Calculated properties

Q: What does LDA give for a cell of 16 MgO formula units in the NaCl structure with 2 Be substituting for Mg (single quasirandom configuration, fully relaxed at zero pressure) (remark: not checked against measurements)?
A: The energy relative to 0.875 rock-salt MgO + 0.125 wurtzite BeO is 183.7 meV per formula unit.

Task: estimate the r2SCAN+rVV10 result for a (110)-oriented rock-salt MgO/BeO superlattice (alternating layers 7 and 1 cation planes thick, mechanically free) (remark: not checked against measurements).
Answer: energy relative to 0.875 rock-salt MgO + 0.125 wurtzite BeO 129.1 meV per formula unit